Computed values

Q: What does r²SCAN give for orthorhombic Mg$_{7}$Pd$_{2}$In$_{2}$ [Immm] (remark: metallic, and in good metals electrons carry most of the heat)?
A: The bulk over shear modulus is 2.21, the longitudinal sound speed is 4.55 km/s, the transverse sound speed is 2.42 km/s, the mean sound speed is 2.70 km/s, the Debye temperature is 296 K and the minimum lattice thermal conductivity is 0.71 W/(m K).